Simulation summary

Compound	Space group	System	lab value	Theory	Result
α-SnS	-	[001] axis strained uniaxially by +1%	unstrained SnS (Pnma): thermal conductivity 3.03 W/(m K) (single crystal, 298 K, lattice part, before Se alloying)	r2SCAN meta-GGA	lowest zone-center optical phonon frequency (negative if imaginary) 38.36 cm⁻¹; direction-averaged lattice contribution to the thermal conductivity at 300 K 2.690 W m⁻¹ K⁻¹; isotopically pure lattice thermal conductivity κ_pure at 300 K, averaged over x, y and z 2.768 W m⁻¹ K⁻¹
SrPbAlNbO6	No. 216	-	-	DFT (PBEsol)	GH 103.2 GPa; E_VRH 260.6 GPa; maximum zone-centre vibrational frequency of the computational cell 823.6 cm⁻¹; VRH Poisson's ratio 0.262; longitudinal wave speed cL in a polycrystal 6.692 km/s; polycrystalline transverse sound velocity 3.798 km/s